Cs3Cu2MnCl8 (P21/m) by r2SCAN+U+rVV10 → shortest Cu–Cl bond length 2.16 Å, shortest Mn–Cl bond length 2.49 Å, shortest Cs–Cl bond length 3.27 Å
GaIBr (No. 1) by r2SCAN+rVV10 → shortest Ga–Br bond length 2.31 Å, smallest gallium–gallium separation d_min 2.42 Å, shortest Ga–I bond length 2.51 Å
Np2BrCl5 (Pm) by r2SCAN+U → shortest Np–Cl bond length 2.90 Å, shortest Np–Br bond length 3.05 Å
scandium magnesium iridium boride Sc2Mg2Ir4B (No. 139) by DFT (r2SCAN) → shortest Ir–B bond length 2.06 Å, shortest Mg–B bond length 2.26 Å, shortest Sc–Ir bond length 2.84 Å